Task: estimate the r²SCAN result for a (010)-oriented surface of Sn2PtLa2 (space group C2/m) (7.0 Å film).
Answer: WF 3.5 eV

Task: estimate the TM result for a (100)-oriented surface of AgPd2Sr2 (space group P4/mbm) (11.1 Å film).
Answer: near-Fermi-level density of states (DOS, window half-width ≈ 0.2 eV) 0.406 states/eV per atom

Q: What does r²SCAN give for the (100) surface of Mg4Bi2N (space group I4/mmm) (8.7 Å film)?
A: The WF is 4.2 eV.

Task: estimate the HSE result for a (10-10)-oriented surface of In2PSb (space group P-3m1) (6.9 Å film).
Answer: WF 4.0 eV

Task: estimate the r²SCAN+rVV10 result for VSe (space group Cmcm).
Answer: maximum site-projected spin moment 2.510 Bohr magnetons

Q: What does HSE give for the (001) surface of AgSnMnTe3 (space group P21/m) (9.3 Å film) (remark: doubtful)?
A: The WF is 5.0 eV.

Q: What does GGA-PBEsol give for Pb6Ni2SrBa (space group Amm2)?
A: The formation energy is -0.3 eV atom⁻¹.

Task: estimate the HSE result for a (100)-oriented surface of Al3GaInP5 (space group Imm2) (7.8 Å film).
Answer: average nearest-neighbor distance 2.358 angstrom, z_max − z_min of the slab's atomic positions 6.657 angstrom and closest atom–atom distance 2.328 angstrom

Task: estimate the GGA-PBEsol result for a neutral Co vacancy (next to 4 Fe, 5 Ni and 3 Pt) in Fe3Co2Pt3Ni4 (space group Pm) (24-atom cell).
Answer: near-Fermi-level density of states (DOS, window half-width ≈ 0.4 eV) 0.885 states/eV per atom, electron spin polarization in an energy window around E_F -41.01 %, total magnetization of the cell 29.48 Bohr magnetons and maximum site-projected spin moment 2.967 Bohr magnetons

Task: estimate the GGA-PBEsol result for a Ga dopant on an In site (GaIn) in Pb3InZr5 (space group P63/mcm) (1 in 4).
Answer: near-Fermi-level density of states (DOS, window half-width ≈ 0.4 eV) 0.664 states/eV per atom

Task: estimate the GGA-PBEsol result for a (010)-oriented surface of Sn2Zn2Sr (space group P21/m) (9.0 Å film).
Answer: near-Fermi-level density of states (DOS, window half-width ≈ 0.2 eV) 0.322 states/eV per atom

Q: What does HISS give for a Pb dopant on an In site (PbIn) in InMg2NaSe4 (space group I-42m) (1 in 5)?
A: The calculated maximum bandgap in the neighbourhood of the Fermi energy is 1.296 eV, the calculated gap between the highest occupied and lowest unoccupied levels is 0.908 eV, the total magnetization of the cell is 1 Bohr magnetons and the maximum site-projected spin moment is 0.155 Bohr magnetons.

Task: estimate the GGA-PBEsol result for substitutional Ta (TaAl) in Al (1.85% Ta) (remark: doubtful: the k-mesh, or the interpolation on it, may be too coarse).
Answer: near-Fermi-level density of states (DOS, window half-width ≈ 0.4 eV) 0.380 states/eV per atom

Q: What does r²SCAN+D3(BJ) give for a neutral missing Cd atom (VCd) in Cd4OF6 (space group P42/nmc) (44-atom cell)?
A: The total magnetization of the cell is 2 Bohr magnetons and the maximum site-projected spin moment is 0.899 Bohr magnetons.

Task: estimate the HISS result for a (101)-oriented surface of V5S4 (space group I4/m) (5.9 Å film) (remark: doubtful: it includes the strain energy of another functional's geometry).
Answer: γ_surf 1.6 J/m^2

Task: estimate the r²SCAN+D3(BJ) result for HfSnS2Se2 (space group P2/m).
Answer: volume per atom 25 Å³/atom